Computed values

Pd3Ni4 [R3m], (11-20) surface, 6.6 Å film
functional: PBEsol
surface formation energy: 2.08 J/m^2

InGa₂AsSb₂(010) slab [Cm, monoclinic], slab thickness = 6.5 Å
functional: GAM
remark: doubtful: it includes the strain energy of another functional's geometry
surface formation energy: 0.35 J/m^2

HfSnO₄(001) slab [P2/c, monoclinic], slab thickness = 10.5 Å
functional: HISS
remark: doubtful: it includes the strain energy of another functional's geometry
surface formation energy: 1.72 J/m^2

CoNi(010) slab [Pnma, orthorhombic], slab thickness = 7.9 Å
functional: r²SCAN+rVV10
remark: doubtful: it includes the strain energy of another functional's geometry
surface formation energy: 2.61 J/m^2

Au₃GaSn(010) slab [P2₁/m, monoclinic], slab thickness = 8.4 Å
functional: r2SCAN
surface formation energy: 0.71 J/m^2

ZnIn₂GeN₄(100) slab [I-42m, tetragonal], slab thickness = 4.8 Å
functional: r²SCAN+D3(BJ)-ATM
remark: doubtful: it includes the strain energy of another functional's geometry
surface formation energy: 2.70 J/m^2

FeSeS(010) slab [P2₁/c, monoclinic], slab thickness = 11.0 Å
functional: PBEsol
surface formation energy: 1.35 J/m^2

RuPt(11-20) slab [P-6m2, hexagonal], slab thickness = 4.1 Å
functional: SevenNet-l3i5 (machine-learned potential)
surface formation energy: 2.01 J/m^2

Rb2Te5 [C2/m], (001) surface, 10.2 Å film
functional: LDA
remark: doubtful: it includes the strain energy of another functional's geometry
surface formation energy: 0.24 J/m^2

V₂Mo₁₃(010) slab [P-1, triclinic], slab thickness = 12.7 Å
functional: PET-OMAD-S (machine-learned potential)
surface formation energy: 3.19 J/m^2

CuZnOS(11-20) slab [P3m1, trigonal], slab thickness = 6.6 Å
functional: PBEsol
surface formation energy: 0.59 J/m^2

EuIn₄(100) slab [C2/m, monoclinic], slab thickness = 11.1 Å
functional: PBEsol
surface formation energy: 0.66 J/m^2

V2Se3 [P21/m], (010) surface, 9.8 Å film
functional: r2SCAN
surface formation energy: 0.59 J/m^2

Sc2C [P-3m1], (11-20) surface, 8.2 Å film
functional: HSEsol
remark: doubtful: it includes the strain energy of another functional's geometry
surface formation energy: 1.80 J/m^2

MnPdS₂(10-10) slab [R-3m, rhombohedral], slab thickness = 5.4 Å
functional: r2SCAN
remark: doubtful
surface formation energy: 0.46 J/m^2

CeSi2 [I41/amd], (110) surface, 5.7 Å film
functional: r2SCAN
surface formation energy: 1.03 J/m^2

Ni₅Sn(100) slab [Cmmm, orthorhombic], slab thickness = 7.3 Å
functional: PBEsol
surface formation energy: 2.13 J/m^2

Ce₂Si₇(110) slab [Cmmm, orthorhombic], slab thickness = 22.8 Å
functional: HSE06
remark: doubtful: it includes the strain energy of another functional's geometry
surface formation energy: 1.08 J/m^2

ordered Ba₀.₅Ca₀.₅AgZn(11-20) slab [P-3m1, trigonal], slab thickness = 4.7 Å
functional: SevenNet-l3i5 (machine-learned potential)
surface formation energy: 0.51 J/m^2

Cs2ThCl6 [Fm-3m], (111) surface, 18.5 Å film
functional: HSEsol
remark: doubtful: it includes the strain energy of another functional's geometry
surface formation energy: 0.03 J/m^2

Sc₃Pt₂(10-10) slab [P-3m1, trigonal], slab thickness = 7.9 Å
functional: SCAN+rVV10
remark: doubtful: it includes the strain energy of another functional's geometry
surface formation energy: 2.01 J/m^2

K2NiO2 [I4/mmm], (110) surface, 8.3 Å film
functional: PET-OMat-S (machine-learned potential)
surface formation energy: 0.20 J/m^2

ordered W₀.₆Mo₀.₄(0001) slab [R-3m, rhombohedral], slab thickness = 13.6 Å
functional: LDA
remark: doubtful: it includes the strain energy of another functional's geometry
surface formation energy: 3.81 J/m^2

Li₂RaSiS₄(100) slab [I-42m, tetragonal], slab thickness = 6.6 Å
functional: PET-MAD-S 1.6 (machine-learned potential)
surface formation energy: 0.45 J/m^2